{"compound": "Ag₁₁AuV₁₂F₇₂", "space_group": "P2/m, #10", "method": "DFT-r2SCAN", "density [g/cm³]": 4.07, "energy above competing phases [meV/atom]": 16, "cohesive energy [eV/atom]": 4.13}
{"compound": "Ag₂ZnF₄", "space_group": "Fd-3m, #227", "method": "DFT-r2SCAN", "density [g/cm³]": 5.59, "cohesive energy [eV/atom]": 3.24}
{"compound": "Ca₃InO", "space_group": "Pm-3m, #221", "method": "DFT-r2SCAN", "density [g/cm³]": 3.63, "energy above competing phases [meV/atom]": -2, "cohesive energy [eV/atom]": 3.87, "states at Fermi level [per eV per atom]": 0.62}
{"compound": "Lu₃Ir₄Si₄", "space_group": "Immm, #71", "method": "DFT (LDA)", "density [g/cm³]": 13.41, "energy above competing phases [meV/atom]": 82, "states at Fermi level [per eV per atom]": 0.41}
{"compound": "MoSi2-type Hf₂Cu", "space_group": "I4/mmm, #139", "method": "DFT-r2SCAN", "density [g/cm³]": 12.56, "cohesive energy [eV/atom]": 5.69, "states at Fermi level [per eV per atom]": 0.473}
{"compound": "TlV₈Se₁₄S₂", "space_group": "P2/m, #10", "method": "DFT-r2SCAN", "density [g/cm³]": 4.63, "energy above competing phases [meV/atom]": 28, "cohesive energy [eV/atom]": 4.09, "states at Fermi level [per eV per atom]": 0.16}
{"compound": "NiBi (nickel bismuthide)", "space_group": "Cmcm, #63", "method": "DFT (LDA)", "density [g/cm³]": 12.54, "energy above competing phases [meV/atom]": 83, "states at Fermi level [per eV per atom]": 0.59}
{"compound": "Mg2TlIn5Si2As2P8", "space_group": "P-421m", "method": "DFT-r2SCAN", "density [g/cm³]": 4.37, "energy above competing phases [meV/atom]": 31, "cohesive energy [eV/atom]": 3.36}